{"formula": "LaPdSb2", "sg": "P4/nmm", "case": "(100)-oriented surface, 4.5 Å thick", "xc": "HSE", "remark": "doubtful: it includes the strain energy of another functional's geometry", "surface energy [J/m2]": 0.78}
{"formula": "Y4HfN5", "sg": "I4/m", "case": "(110)-oriented surface, 5.3 Å thick", "xc": "r²SCAN", "surface energy [J/m2]": 1.88}